Simulation summary

compound  symmetry  method  result
MgIn2VO6  P1  r2SCAN+U  bulk modulus 158 GPa
Sr2Au3InGa4  P-4m2  DFT (r2SCAN)  formation energy -0.6 eV per atom